Computed values

crystal & symmetry & system & functional & remark & result \\
\hline
tetragonal lead titanate & - & +3% biaxial (100) strain at constant perpendicular cell length & DFT (PBEsol) & - & ΔE vs. the undeformed cell 13.30 meV atom⁻¹; ⟨σ∥⟩ (tension positive) 5.076 GPa \\
Sb₂Se₂Te & R3̄m & -3% uniaxial strain parallel to [112̄0] & rVV10 & - & ΔE vs. the undeformed cell 4.844 meV atom⁻¹; uniaxial stress (+ tensile, − compressive) -1.755 GPa \\
LuCuO2 & R-3m & +2% biaxial strain in the (10-10) plane & MS0 & - & ΔE vs. the undeformed cell 8.594 meV atom⁻¹; ⟨σ∥⟩ (tension positive) 5.491 GPa \\
SiC & Imm2 & +0.75% biaxial strain in the (010) plane & Tersoff (force field) & doubtful: it relaxed to a cell whose proportions differ from the given one's by over 8% & ΔE vs. the undeformed cell 1.873 meV atom⁻¹; ⟨σ∥⟩ (tension positive) 3.841 GPa \\
indium antimonide (InSb) & - & -2% uniaxial strain parallel to [110] & hybrid DFT (HSE06) & - & ΔE vs. the undeformed cell 3.179 meV atom⁻¹ \\
Zn7Se4S2Te & Cm & +3.6% shear strain between [001] and [010] & SevenNet-l3i5+D3(BJ) (machine-learned potential) & - & ΔE vs. the undeformed cell 2.896 meV atom⁻¹; shear stress 1.152 GPa \\
GeSi3 & P-4m2 & +4.5% shear strain between [100] and [001] & PET-OMat-S (machine-learned potential) & - & ΔE vs. the undeformed cell 9.441 meV atom⁻¹; shear stress 3.126 GPa \\
BiF₅N₂ & Immm & applied [010]–[100] shear of +3.6% & rVV10 & - & ΔE vs. the undeformed cell 0.519 meV atom⁻¹; shear stress 0.270 GPa \\
Rb2PtSe2 & Immm & +1.2% biaxial strain in the (100) plane & DFT (PBEsol) & - & ΔE vs. the undeformed cell 1.388 meV atom⁻¹; ⟨σ∥⟩ (tension positive) 0.635 GPa \\
Ni₆WZn & P4/mmm & ε_biax = +1% in the (001) plane & PET-OMat-S (machine-learned potential) & - & ΔE vs. the undeformed cell 1.793 meV atom⁻¹; ⟨σ∥⟩ (tension positive) 2.408 GPa \\
Cu₂Ga₂Se₃Te & C2 & applied [100]–[010] shear of +2.4% & DFT-LDA & - & ΔE vs. the undeformed cell 1.731 meV atom⁻¹; shear stress 1.032 GPa \\
half-Heusler RhSbZr & - & ε_biax = +1% in the (110) plane & PET-MAD-S 1.6 (machine-learned potential) & - & ΔE vs. the undeformed cell 2.967 meV atom⁻¹; ⟨σ∥⟩ (tension positive) 2.244 GPa \\
AgAuSn8 & C222 & -1% biaxial strain in the (100) plane & r2SCAN+SOC & doubtful & ΔE vs. the undeformed cell 1.552 meV atom⁻¹ \\
Zn6S5Te & Cm & +2% uniaxial strain along [010] & r2SCAN+D4 & - & ΔE vs. the undeformed cell 2.307 meV atom⁻¹; uniaxial stress (+ tensile, − compressive) 1.770 GPa \\
Ac₄SSe₃Te₂ & Cm & +0.5% uniaxial strain parallel to [010] & PET-MAD-S 1.6 (machine-learned potential) & - & ΔE vs. the undeformed cell 0.232 meV atom⁻¹; uniaxial stress (+ tensile, − compressive) 0.253 GPa \\
MoTa₂W₂ & I4mm & +2% uniaxial strain parallel to [100] & SevenNet-l3i5 (machine-learned potential) & - & ΔE vs. the undeformed cell 3.120 meV atom⁻¹; uniaxial stress (+ tensile, − compressive) 2.937 GPa \\
half-Heusler IrSbTi & - & -2.4% uniaxial strain parallel to [110] & PET-OMAD-S+D3(BJ) (machine-learned potential) & - & ΔE vs. the undeformed cell 4.013 meV atom⁻¹; uniaxial stress (+ tensile, − compressive) -3.100 GPa \\
In2TeSe & Cm & +2% uniaxial strain along [010] & r2SCAN+D3(BJ) & - & ΔE vs. the undeformed cell 1.612 meV atom⁻¹; uniaxial stress (+ tensile, − compressive) 0.862 GPa \\
wurtzite zinc telluride & - & uniaxially strained by +1.5% along [112̄0], zero transverse strain & DFT (r2SCAN) & - & ΔE vs. the undeformed cell 1.585 meV atom⁻¹; uniaxial stress (+ tensile, − compressive) 1.258 GPa \\
GaAlAsSb & R3m & -2% biaxial strain in the (0001) plane & DFT (PBEsol) & - & ΔE vs. the undeformed cell 8.921 meV atom⁻¹; ⟨σ∥⟩ (tension positive) -2.679 GPa \\
Pd₇Ti & Fm3̄m & +3% biaxial (001) strain at constant perpendicular cell length & PET-OMat-S (machine-learned potential) & - & ΔE vs. the undeformed cell 28.35 meV atom⁻¹; ⟨σ∥⟩ (tension positive) 9.260 GPa \\
YScIn2N4 & C2/m & +2.4% biaxial strain in the (001) plane & MACE-MPA-0 (machine-learned potential) & - & ΔE vs. the undeformed cell 10.21 meV atom⁻¹; ⟨σ∥⟩ (tension positive) 4.982 GPa \\
K2NiF4-type dicalcium silicate & - & +3% biaxial (100) strain at constant perpendicular cell length & DFT (r2SCAN) & - & ΔE vs. the undeformed cell 21.32 meV atom⁻¹; ⟨σ∥⟩ (tension positive) 10.29 GPa \\
LaS₄Tl₂Y & P2/m & ε_biax = +0.8% in the (001) plane & MACE-MPA-0 (machine-learned potential) & - & ΔE vs. the undeformed cell 0.890 meV atom⁻¹; ⟨σ∥⟩ (tension positive) 0.625 GPa \\
Be₃Hg₂S₆Zn & P3m1 & ε_biax = -2.4% in the (0001) plane & PET-OMat-S (machine-learned potential) & - & ΔE vs. the undeformed cell 8.470 meV atom⁻¹; ⟨σ∥⟩ (tension positive) -2.958 GPa \\
Ge₃Si₅ & R3m & +1.6% uniaxial strain parallel to [0001] & Tersoff (force field) & - & ΔE vs. the undeformed cell 2.672 meV atom⁻¹; uniaxial stress (+ tensile, − compressive) 2.550 GPa \\
cinnabar mercury telluride & - & applied [112̄0]–[0001] shear of +1.2% & DFT (PBEsol) & - & ΔE vs. the undeformed cell 0.247 meV atom⁻¹; shear stress 0.221 GPa \\
ScGaN2 & Cm & +2% uniaxial strain along [010] & DFT (r2SCAN) & - & ΔE vs. the undeformed cell 2.974 meV atom⁻¹; uniaxial stress (+ tensile, − compressive) 3.749 GPa \\
Mg₂Pd₃Sb & P3̄m1 & ε_biax = +1.2% in the (0001) plane & PET-MAD-S 1.6 (machine-learned potential) & - & ΔE vs. the undeformed cell 2.708 meV atom⁻¹; ⟨σ∥⟩ (tension positive) 2.139 GPa \\
CdHgSSe₃Zn₂ & Cm & +1.5% biaxial (001) strain at constant perpendicular cell length & PET-OMat-S (machine-learned potential) & - & ΔE vs. the undeformed cell 4.007 meV atom⁻¹; ⟨σ∥⟩ (tension positive) 1.602 GPa \\
Cs₂F₅Zn & P4/mmm & ε_biax = +1% in the (001) plane & MACE-MPA-0 (machine-learned potential) & - & ΔE vs. the undeformed cell 0.533 meV atom⁻¹; ⟨σ∥⟩ (tension positive) 0.352 GPa \\
MgCd3Te4 & P3m1 & +2% uniaxial strain along [1-100], other dimensions held & DFT (r2SCAN) & - & ΔE vs. the undeformed cell 2.519 meV atom⁻¹; uniaxial stress (+ tensile, − compressive) 1.144 GPa \\